When NiPt3Al2 in Cmmm is calculated with r²SCAN, the bulk modulus is 223 GPa.

We ran r2SCAN+rVV10 on LaAgBiSb in P4/nmm and found that its bulk modulus is 65 GPa.

We ran r²SCAN on GdYO2 in P63/mmc and found that its bulk modulus is 109 GPa.

When C12H14CaN8 in P21/c is calculated with r2SCAN+rVV10, the bulk modulus is 17 GPa.